Computed values

- Cu3Au-type MnNi3(1 1 1) surface: r2SCAN adsorption energy of H by r2SCAN -0.66 eV, adsorption energy of O by r2SCAN -0.34 eV, adsorption energy of H less that of O by r2SCAN -0.32 eV
- calcium copper oxide CaCu6O8 [Fm-3m], (1 1 1)-oriented surface: r2SCAN adsorption energy of H by r2SCAN -1.71 eV, adsorption energy of CH3 by r2SCAN -0.21 eV, adsorption energy of H less that of CH3 by r2SCAN -1.51 eV
- platinum zinc germanide Pt7ZnGe2 [I4/mmm], (0 0 1)-oriented surface, slab: large: r2SCAN adsorption energy of H by r2SCAN -0.45 eV, adsorption energy of OOH by r2SCAN 3.25 eV, adsorption energy of H less that of OOH by r2SCAN -3.70 eV
- palladium thallium selenide Pd5TlSe [P4/mmm], (0 0 1)-oriented surface: r2SCAN adsorption energy of H by r2SCAN -0.89 eV, adsorption energy of S by r2SCAN -1.855 eV, adsorption energy of H less that of S by r2SCAN 0.97 eV
- RhSn [P213], (100) surface: r2SCAN adsorption energy of H by r2SCAN -0.12 eV, adsorption energy of S by r2SCAN -0.693 eV, adsorption energy of H less that of S by r2SCAN 0.57 eV
- Ti-In compound Ti7In3 [C2/m], (5 1 0)-oriented surface: r2SCAN adsorption energy of H by r2SCAN -1.24 eV
- yttrium nickel germanide YNiGe2 [Cmcm], (1 3 1)-oriented surface: r2SCAN adsorption energy of H by r2SCAN -0.22 eV, adsorption energy of S by r2SCAN -1.78 eV, adsorption energy of H less that of S by r2SCAN 1.55 eV
- thorium iron carbide ThFeC [P42/mmc], (1 0 1)-oriented surface: r2SCAN adsorption energy of H by r2SCAN -0.77 eV, adsorption energy of O by r2SCAN -2.90 eV, adsorption energy of H less that of O by r2SCAN 2.14 eV
- full-Heusler Fe2MnSi(1 1 0) surface: r2SCAN adsorption energy of H by r2SCAN -0.97 eV, adsorption energy of S by r2SCAN -2.86 eV, adsorption energy of H less that of S by r2SCAN 1.90 eV
- Rh-Cu compound Rh2Cu3 [R-3m], (0001)-oriented surface: r2SCAN adsorption energy of H by r2SCAN -0.47 eV, adsorption energy of S by r2SCAN -1.731 eV, adsorption energy of H less that of S by r2SCAN 1.26 eV
- MoPt5 [C2/m], slab: large: r2SCAN adsorption energy of H by r2SCAN -0.64 eV, adsorption energy of CO by r2SCAN -1.923 eV, adsorption energy of H less that of CO by r2SCAN 1.28 eV
- zirconium aluminum silicide Zr2AlSi [Amm2], (0 0 1)-oriented surface: r2SCAN adsorption energy of H by r2SCAN -0.70 eV
- Sr2IrO4 [I4/mmm], (001) surface: r2SCAN adsorption energy of H by r2SCAN -0.31 eV, adsorption energy of CH3 by r2SCAN 1.03 eV, adsorption energy of H less that of CH3 by r2SCAN -1.34 eV
- RbAg4In8 [I4/mmm], (100) surface, slab: large: r2SCAN adsorption energy of H by r2SCAN 0.02 eV
- tin vanadium oxide SnVO2 [R-3m], (0001)-oriented surface: r2SCAN adsorption energy of H by r2SCAN -0.32 eV
- V2Cu3Sb4 [P63/mmc], (11-20) surface: r2SCAN adsorption energy of H by r2SCAN -0.278 eV
- zirconium tantalum boride ZrTa2B6 [P6/mmm], (0001)-oriented surface, slab: large: r2SCAN adsorption energy of H by r2SCAN -1.14 eV, adsorption energy of OH by r2SCAN -2.203 eV, adsorption energy of H less that of OH by r2SCAN 1.07 eV
- Fe-Ga compound Fe7Ga3 [C2/m], (5 1 0)-oriented surface: r2SCAN adsorption energy of H by r2SCAN -0.89 eV
- MnAl2 [Immm], (11-1) surface, slab: large: r2SCAN adsorption energy of H by r2SCAN -0.166 eV
- tetragonal MoB: r2SCAN adsorption energy of H by r2SCAN -0.23 eV, adsorption energy of OH by r2SCAN -0.56 eV, adsorption energy of H less that of OH by r2SCAN 0.32 eV
- Zr-Cu compound Zr4Cu3 [I4/mmm], (1 0 7)-oriented surface, slab: large: r2SCAN adsorption energy of H by r2SCAN -1.26 eV
- ThW2Si2C [P4/mmm], (001) surface: r2SCAN adsorption energy of H by r2SCAN -0.41 eV, adsorption energy of S by r2SCAN -2.76 eV, adsorption energy of H less that of S by r2SCAN 2.35 eV
- Cu5Al [C2/m], slab: large: r2SCAN adsorption energy of H by r2SCAN -0.40 eV, adsorption energy of S by r2SCAN -1.43 eV, adsorption energy of H less that of S by r2SCAN 1.03 eV
- platinum germanide Pt7Ge [Fm-3m], (1 1 1)-oriented surface: r2SCAN adsorption energy of H by r2SCAN -0.54 eV
- Ta-Ga compound Ta6Ga5 [P63/mmc], (10-11)-oriented surface: r2SCAN adsorption energy of H by r2SCAN -1.11 eV, adsorption energy of OH by r2SCAN -2.16 eV, adsorption energy of H less that of OH by r2SCAN 1.05 eV
- FePd8 [I4/mmm], (301) surface: r2SCAN adsorption energy of H by r2SCAN -0.63 eV, adsorption energy of O by r2SCAN 0.69 eV, adsorption energy of H less that of O by r2SCAN -1.32 eV
- ordered MnFe2Ge0.75Si0.25(0 1 0) surface [C2/m]: r2SCAN adsorption energy of H by r2SCAN -0.91 eV, adsorption energy of S by r2SCAN -2.96 eV, adsorption energy of H less that of S by r2SCAN 2.05 eV
- Fe2Co13 [P-1], (-113) surface: r2SCAN adsorption energy of H by r2SCAN -0.72 eV, adsorption energy of S by r2SCAN -2.14 eV, adsorption energy of H less that of S by r2SCAN 1.42 eV
- beta-Cu2V2O7(1 1 -1) surface [C2/c]: r2SCAN adsorption energy of H by r2SCAN -1.04 eV
- Ru-Pt compound RuPt3 [P4/mmm], (1 0 2)-oriented surface, slab: large: r2SCAN adsorption energy of H by r2SCAN -0.57 eV, adsorption energy of S by r2SCAN -2.353 eV, adsorption energy of H less that of S by r2SCAN 1.78 eV
- palladium cadmium selenide Pd5CdSe [P4/mmm], (0 0 1)-oriented surface: r2SCAN adsorption energy of H by r2SCAN -0.81 eV, adsorption energy of CO by r2SCAN -1.886 eV, adsorption energy of H less that of CO by r2SCAN 1.08 eV
- ordered Sn0.25Ge0.5Si0.25(1 0 2) surface [I-42d], slab: large: r2SCAN adsorption energy of H by r2SCAN -0.45 eV